According to r2SCAN+rVV10 with the gap of HSE06, with independent particles, ReSrN3 (space group C2/c) has an Im(ñ) of the film at 633 nm of 0.00 and a 633 nm refractive index (RI) of the film of 2.63.